First-principles data

When CuGa2AsS2 in I-4m2 (+1% uniaxial strain along [100]) is calculated with DFT (PBEsol), the volume is 19.8 Å³ per atom.

We ran DFT-LDA on TaNi2Pb intermetallic in Fm-3m, #225 and found that its E_form is 0.11 eV/atom.

We ran DFT-LDA on In2Al3As5 in I-4m2 and found that its calculated VBM–CBM gap is 0.82 eV.

We ran DFT (PBEsol) on Ba4SnSiS8 in Pm, #6 and found that its θ_D from elastic constants is 210.4 K.